Simulation summary

2H-tungsten diselenide, P(Se) center, sublattice concentration 1/16
functional: rVV10
remark: doubtful: it includes the strain energy of another functional's geometry
substitution energy: 1.03 eV

rock-salt BaSe (space group Fm-3m), (001) surface, 9.9 Å film
functional: DFT (PBEsol)
mean distance to the nearest neighbour: 3.237 Å
distance between the film's outermost nuclei: 6.511 Å
shortest distance between two atoms: 3.218 Å